Simulation summary

gas-phase proton-transfer reaction Ti(NH2)F3 + NH3 → Ti(NH2)2F2 + HF / collision-limit rate theory on CCSD(T)//ωB97X-D3(BJ) (remark: the same calculation in ωB97M-V missed its lab check on rates; no saddle was found, and the real rate may be far lower) / log10 k∞ at 100 °C (upper limit, k∞ in cm³ molecule⁻¹ s⁻¹) -22.1 / log10 k∞ at 200 °C (upper limit, k∞ in cm³ molecule⁻¹ s⁻¹) -19.4 / log10 k∞ at 300 °C (upper limit, k∞ in cm³ molecule⁻¹ s⁻¹) -17.5 / log10 k∞ at 400 °C (upper limit, k∞ in cm³ molecule⁻¹ s⁻¹) -16.2